the Ti vacancy on Si-terminated FeB-type TiSi(100), ideal cut, lowest-energy termination | PBEsol (remark: the same calculation in r2SCAN missed its lab check on pure metals' adatoms; its lowest form is Si vacancy plus Ti vacancy plus Si adatom; a lower path may exist; a lower form of the defect may exist; uses lower magnetic states in which it wasn't relaxed; this ideal face wouldn't be stable in equilibrium) | energy barrier for migration transverse to [010] from the lowest metastable minimum on the path: 3.62 eV | energy difference ΔE (saddle point minus unreconstructed defect) for the path across [010]: 3.21 eV
Cu3Al (Pmmn), Cu-Al divacancy, with the a axis shorter than b | PBEsol (remark: the same calculation in r2SCAN missed its lab check on diffusion in compounds; its lowest form is 2 × Cu vacancy plus Cu on Al's site; a lower path may exist) | Em (∥ b) from the lowest metastable minimum on the path: 0.94 eV | activated-state energy for defect transport in the b direction, measured from the unreconstructed structure: 0.88 eV | c-axis migration barrier: 1.15 eV | defect formation energy plus migration barrier along the c axis, stoichiometric crystal at 300 °C: 3.54 eV | Em (∥ c) from the lowest metastable minimum on the path: 0.93 eV | saddle-point energy relative to the unreconstructed defect, along c: 0.92 eV